DFT results

We ran r²SCAN on the (101) facet of tetragonal VIr (8.7 Å film) and found that its average distance from each atom to its closest neighbor is 2.508 Å, its film thickness t from the outermost nuclear positions is 6.743 Å and its shortest interatomic distance d_min is 2.397 Å.

We ran r²SCAN on a neutral Ga vacancy (site 2 of 2) in In5Ga2As7 (space group P1) (28-atom cell, from the pure elements) and found that its formation energy is 3.7 eV.

We ran r²SCAN+SOC on an Y(Hf) center in HfCuGe2 (space group P4/nmm) (1 in 8) and found that its energy of substitution is -0.1 eV.

When a S(Pb)⁰ center (site 2 of 3) in Pb3SnSSe3 (space group P1) (32-atom cell, from the pure elements) is calculated with r²SCAN+rVV10+SOC (remark: doubtful: it includes the strain energy of another functional's geometry), the formation energy is 2.0 eV.

When the (11-20) facet of Mg2SeTe (space group R3m) (19.7 Å film) is calculated with r²SCAN, the surface energy per unit area is 0.4 J m⁻².

We ran r²SCAN+D3(BJ) on a 2D form of IrSF (space group P3m1) (1 layer) and found that its ΔHf is -0.9 eV/atom.

When the (11-20) surface of CsMgTlCl6 (space group P312) (6.6 Å film) is calculated with r²SCAN, the conduction band minimum below the vacuum level is 5.2 eV.

We ran PBEsol on a S(Se)⁰ center in K2Li2SSe (space group P4mm) (24-atom cell, from the pure elements) and found that its formation energy is -0.1 eV.

When the (001) facet of TiPd4 (space group I4/m) (5.8 Å film) is calculated with r²SCAN, the average distance from each atom to its closest neighbor is 2.661 Å, the film thickness t from the outermost nuclear positions is 3.834 Å and the shortest interatomic distance d_min is 2.577 Å.

We ran HSE06 on the (110) facet of Mg3TiNi4 (space group P4/mmm) (8.4 Å film) (remark: doubtful: it includes the strain energy of another functional's geometry) and found that its surface energy per unit area is 1.4 J m⁻².

We ran N12 on a thin (100)-oriented layer of CuNb2O6 (about 11 Å thick (on the ordered crystal's own axes), with Se for the outermost O) and found that its E_vac − EF is 5.1 eV.

We ran HSE06 on a Re(Mn) center in MnGaGe (space group P4/nmm) (1 in 8) and found that its density of electronic states g(E) within roughly 0.4 eV on either side of the Fermi level is 0.299 states/eV per atom, its degree of spin polarisation around EF is -20.13 %, its net μ_spin per cell is 24.07 Bohr magnetons and its maximum local spin moment is 3.706 Bohr magnetons.